First-principles data

the aqueous cleavage of the Si-C bond of SiF3-CH2NH2 (a cluster model of a low-k film, as made or after a plasma) by water (3 further explicit waters, in pure water, associative path) was studied in ωB97M-V/SMD//B3LYP-D4 (remark: this method missed its lab check; the change with temperature is unreliable), where its ΔG‡ at 80 °C (maximum rise in G from the reactants or any prior minimum) equals 135.2 kJ mol⁻¹, its per-bond log10 TST rate (rate in s⁻¹) in water alone at T = 80 °C equals -7.1, its ΔG‡ at 160 °C (maximum rise in G from the reactants or any prior minimum) equals 136.8 kJ mol⁻¹ and its per-bond log10 TST rate (rate in s⁻¹) in water alone at T = 160 °C equals -3.5.
aqueous Ge-O scission with F⁻ as the etching species (GeH(SiH3)2-OH cluster for SiGe) (associative attack at 1 molar etchant, with 3 more water molecules included explicitly) was studied in ωB97M-V/SMD//B3LYP-D4 (remark: this method missed its lab check; the change with temperature is unreliable; rough, as its top isn't a saddle), where its ΔG‡ at 80 °C (maximum rise in G from the reactants or any prior minimum) equals 98.1 kJ mol⁻¹ and its log10 of the Eyring rate constant per bond (s⁻¹) at 80 °C and 1 M etchant equals -1.6.
the aqueous oxidation of the Ge-Ge bond of Ge(OGeH3)2(GeH3)-GeH3 (a cluster model of germanium under its native oxide) by H2O2 (3 further explicit waters, etchant at 1 mol/L, multistep oxidation) was studied in ωB97M-V/SMD//B3LYP-D4 (remark: this method missed its lab check; the change with temperature is unreliable; ωB97M-V's barriers for Ge and SiGe are far above those from measured etch rates), where its ΔG‡ at 80 °C (maximum rise in G from the reactants or any prior minimum) equals 142.9 kJ mol⁻¹ and its log10 of the Eyring rate constant per bond (s⁻¹) at 80 °C and 1 M etchant equals -8.3.
the aqueous oxidation of the Si-Si bond of SiH2-Si on an edge of a ten-atom cage cut from silicon and capped with H, as on a (100) face (a cluster model of silicon) by H2O2 with HCl (3 further explicit waters, etchant at 1 mol/L, its parts already together, one-step oxidation) was studied in ωB97M-V/SMD//B3LYP-D4 (remark: this method missed its lab check; the change with temperature is unreliable), where its ΔG‡ at 80 °C (maximum rise in G from the reactants or any prior minimum) equals 141.1 kJ mol⁻¹ and its log10 of the Eyring rate constant per bond (s⁻¹) at 80 °C and 1 M preassociated etchant equals -8.0.
the aqueous reaction Si(OH)2F-OH + H3O⁺ (acid hydrolysis of the Si-O bond) (associative attack at 1 molar etchant, with 3 more water molecules included explicitly) was studied in ωB97M-V/SMD//B3LYP-D4 (remark: this method missed its lab check; the change with temperature is unreliable; probably too high, as the hydronium must stay beside the bond), where its ΔG‡ at 80 °C (maximum rise in G from the reactants or any prior minimum) equals 73.7 kJ mol⁻¹, its log10 of the Eyring rate constant per bond (s⁻¹) at 80 °C and 1 M etchant equals 2.0, its ΔG‡ at 160 °C (maximum rise in G from the reactants or any prior minimum) equals 90.2 kJ mol⁻¹ and its log10 of the Eyring rate constant per bond (s⁻¹) at 160 °C and 1 M etchant equals 2.1.
the aqueous cleavage of the Zr-O bond of Zr(OH)F2-OZr(OH)3 (a cluster model of ZrO2) by water (3 further explicit waters, in pure water, hydrolysis) was studied in ωB97M-V/SMD//B3LYP-D4 (remark: this method missed its lab check; the change with temperature is unreliable; the metal has fewer neighbors than in many solids, so may react far more easily than its film; the metal may hold too few waters; ωB97M-V's barriers on metals are below measured ones; forms with a further bridge, which can be much lower, were left out), where its ΔG‡ at 80 °C (maximum rise in G from the reactants or any prior minimum) equals 54.0 kJ mol⁻¹, its per-bond log10 TST rate (rate in s⁻¹) in water alone at T = 80 °C equals 4.9, its ΔG‡ at 160 °C (maximum rise in G from the reactants or any prior minimum) equals 55.7 kJ mol⁻¹ and its per-bond log10 TST rate (rate in s⁻¹) in water alone at T = 160 °C equals 6.2.
Within ωB97M-V/SMD//B3LYP-D4, Si-H bond oxidation by ClO⁻ in water, with the Si(OSiH3)2(SiH3)-H cluster representing silicon's native oxide (3 more waters included explicitly, 1 mol dm⁻³ etchant, oxidation proceeds stepwise) (remark: this method missed its lab check; the change with temperature is unreliable; only the oxidant's O transfer was searched, and its Cl transfer may be much faster) is found to have a ΔG‡ at 80 °C (maximum rise in G from the reactants or any prior minimum) of 79.1 kJ mol⁻¹ and a log10 of the Eyring rate constant per bond (s⁻¹) at 80 °C and 1 M etchant of 1.2.
Within ωB97M-V/SMD//B3LYP-D4, the aqueous oxidation of the Si-H bond of SiH2(NH2)-H (a cluster model of hydrogen-rich nitride or polysilazane) by peracetic acid (3 more waters included explicitly, 1 mol dm⁻³ etchant, oxidation proceeds stepwise) (remark: this method missed its lab check; the change with temperature is unreliable; probably overstates the barrier, as another protonated group would leave first) is found to have a ΔG‡ at 80 °C (maximum rise in G from the reactants or any prior minimum) of 69.1 kJ mol⁻¹ and a log10 of the Eyring rate constant per bond (s⁻¹) at 80 °C and 1 M etchant of 2.6.